Computed values

[GGA-PBE] AgCdVO4 [Pnma, orthorhombic], -2.4% strain applied along the [001] axis: electron effective mass = 0.94 mₑ
[GGA-PBE] LiHTe [Pmc21] (remark: doubtful): electron effective mass = 0.53 mₑ
[GGA-PBE] Pb2TiSnO6 [Pmm2, orthorhombic]: electron effective mass = 0.60 mₑ
[r²SCAN] SrSeS [Cc] (remark: doubtful): electron effective mass = 0.28 mₑ
[GFN1-xTB (tight binding)] rock-salt AgCl [Fm-3m], +1% biaxial strain in the (001) plane, other dimensions held: electron effective mass = 0.77 mₑ; vs expt.: unstrained AgCl (Fm-3m): electron mass 0.43 m_e (polaron)
[GGA-PBE] ordered Hf0.25Zr0.75O2 [Pmm2, orthorhombic], +1.6% (100) biaxial strain: electron effective mass = 0.86 mₑ
[rev-vdW-DF2] PbO [Cmce, orthorhombic]: electron effective mass = 0.28 mₑ
[GGA-PBEsol] AgCuGa2O4 [P-6m2]: electron effective mass = 0.42 mₑ
[r²SCAN] Ba2YInSe5 [Cmc21, orthorhombic], +3% (001) biaxial strain: electron effective mass = 0.25 mₑ
[DFT-LDA] InAlO3 [R3c, rhombohedral], +1.5% strain applied along the [1-100] axis: electron effective mass = 0.29 mₑ
[r²SCAN] Sc2InAlO6 [R3], -2% biaxial strain in the (0001) plane: electron effective mass = 0.56 mₑ
[PBE+D3(BJ)] Sb4S3Se3 [Pm], -1.2% biaxial strain in the (001) plane (remark: doubtful): electron effective mass = 0.49 mₑ